First-principles data

When the reaction ethanedithiol → C2H5S2* + H* (by S-H scission; ethanedithiol = 1,2-ethanedithiol) on pristine W(110) (supercell area of 1.13 nm²) is calculated with RPBE//r2SCAN+rVV10 (remark: not checked against measurements), the reaction energy (from the separated reactants to the adsorbed products) is -2.84 eV. When Ni(CO)4 on the Al/Ni-terminated NiAl(110) surface at an initial Ni adatom coverage of 22.4 nm⁻² (A = 0.94 nm²) is calculated with RPBE//rev-vdW-DF2 (remark: the same calculation in rev-vdW-DF2 missed its lab check on clean surfaces; the surface itself rearranges; an adsorbed state may be short-lived; it may split as it lands; it binds differently on the clean surface), the change in adsorption energy from the clean surface (positive if weaker) is -2.13 eV. When Ru on Ag's site in Ag (space group Fm-3m) is calculated with GGA-PBEsol (remark: it's magnetic in only some functionals), the local magnetic moment of the Ru defect atom along the cell's is 0.00 μB. We ran harmonic transition-state theory on RPBE//rev-vdW-DF2 on the reaction Al(CH3)2* + CuCl* → Al(CH3)2Cl* + Cu* on Cu(111) (remark: the path may rise further; only an estimate, as no saddle converged) and found that its log10 of the backward rate constant in s⁻¹ (300 °C, per site at unit coverages) is 12.5. When gaseous ZrCp2Cl2 (name: dichlorobis(cyclopentadienyl)zirconium) is calculated with B2GP-PLYP-D3(BJ)//ωB97X-D3(BJ) (remark: not checked against measurements), the vertical ionization energy is 8.58 eV, the adiabatic ionization energy is 8.35 eV, the vertical electron affinity is 0.35 eV, the adiabatic electron affinity is 0.81 eV and the anion vertical detachment energy is 1.05 eV. We ran r²SCAN on an O vacancy (charge +1; the missing O was bonded to 2 In, 1 Ga and 1 Zn; nearest metals Ga at 1.6 Å, In at 2.2 Å, In at 2.3 Å, Zn at 2.6 Å and Ga at 3.2 Å) in amorphous In-Ga-Zn oxide (In:Ga:Zn = 3:1:1) (remark: not checked against measurements; a learned potential made the glass; the structure isn't a minimum in HSE06; it may ionize in a larger cell; this form is never the stable one in HSE06) and found that its standard deviation of the whole ESR pattern from In, Ga and H hyperfine splittings is 92.3 mT, its standard deviation of the whole ESR pattern from In, Ga and H hyperfine splittings (without the nucleus that adds most) is 34.4 mT and its participation ratio of the spin (as a share of a cell of about 170 atoms) is 0.046. When F at the C position paired with a vacancy on the C sublattice in 4H-SiC (minimum-energy configuration at every charge state) is calculated with HSE (remark: a charge isn't stable at this strain; not checked against measurements), the change in formation energy at a hydrostatic volume change of -1.5% (charge 0) is 78 meV, the change in formation energy at -2% biaxial strain in the (001) plane (charge 0) is -1 meV and the change in formation energy at -1% strain under uniaxial stress along [100] in the most favourable orientation (charge 0) is -70 meV. We ran transition-state theory on rev-vdW-DF2//r2SCAN+rVV10 on MoOCl4 adsorbed on a full inhibitor layer of pyridine (bound by pyridine → C5H4N* + ½ H2; 4.5 per nm²) on pristine TiN(100) (at a gas pressure of 10 Pa, in a 1.78 nm² simulation cell) (remark: not checked against measurements; each molecule is taken to wait as the bound ion; the adsorbed precursor is ionized, so this holds only at about one per cell; with estimated vibrations) and found that its log10 of the equilibrium fractional coverage by the intact molecule, ignoring reactions (400 °C) is 0.0.